Within PET-OMat-S (machine-learned potential), α-Sr$_2$CrO$_4$ (001) (19.1-Å-thick slab) is found to have a surface energy of 0.5 J m⁻².